Calculated properties

r2SCAN predicts that the V_W–H complex in tungsten disilicide in I4/mmm (H next to 1 Si) (remark: not checked against measurements) has a vacancy trapping energy of interstitial hydrogen neglecting zero-point energy (positive when trapping is favorable) of 0.77 eV and an Eb of interstitial H to the vacancy (with ZPE, Eb > 0 for attraction) of 0.80 eV. PBEsol on rescaled r²SCAN geometries predicts that the H–vacancy complex in tantalum in P42/mnm (the lowest of the inequivalent Ta sites, H next to 4 Ta) has a vacancy trapping energy of interstitial hydrogen neglecting zero-point energy (positive when trapping is favorable) of 0.23 eV and an Eb(H–vacancy) for interstitial H (positive = bound, incl. r²SCAN ZPE) of 0.29 eV.